Formula	Space group	Case	Method	Result
Al3 Ir1 Pt1	#156	(11-20) slab, 6.3 Å thick layer	WC	WF 4.86 eV
Mo1 N4 Nb1 Zr2	#25	neutral Mo vacancy defect (VMo), 32-site supercell	DFT (r2SCAN)	N(E) within ~0.4 eV of EF 0.392 states/eV per atom